DFT results

At the mBEEF level, a (010) slab of AlInS2 (space group No. 46) (18.0 Å film) shows an ionization potential (IP) of 5.3 eV. According to r2SCAN meta-GGA, a neutral vacant Ta site (VTa) (3-fold site) in C3Hf2Ta2 (space group No. 160) (28-atom cell) has an average nearest-neighbor outward relaxation at the defect site of 0.031 Å and a maximum change in position of a host atom of 0.113 Å. According to DFT (PBEsol), the (10-10) surface of BaSr2Au6 (space group P6/mmm) (14.2 Å film) has a surface energy σ of 0.8 J m⁻². According to r2SCAN meta-GGA, the (001) surface of Mg2Y (space group I41/amd) (20.6 Å film) has a calculated band-gap energy of 0.0 eV. At the DFT (PBEsol) level, an Al atom occupying a Mg lattice site (AlMg) (next to 2 S and 2 Te) in Mg2S3TeZn2 (space group No. 8) (25% Al) shows a calculated widest band gap in the vicinity of the Fermi level of 1.578 eV and a calculated HOMO-LUMO energy gap ΔEHL of 0.000 eV. At the r2SCAN meta-GGA level, a neutral Mg-on-Co antisite in Mg2CoZn3 (space group R-3m) (24-atom cell, from the pure elements) (remark: doubtful) shows an E_form of 0.2 eV. According to r2SCAN meta-GGA, Fe10Si2Zr (space group No. 12) has a N(E) within ~0.4 eV of EF of 0.536 states/eV per atom, a spin polarization near the Fermi level of -18.02 % and a maximum atom-resolved spin moment of 2.846 μB. According to r2SCAN meta-GGA, FeNiPt2 (space group No. 123) has a N(E) within ~0.4 eV of EF of 0.647 states/eV per atom, a spin polarization near the Fermi level of -56.83 % and a maximum atom-resolved spin moment of 3.417 μB.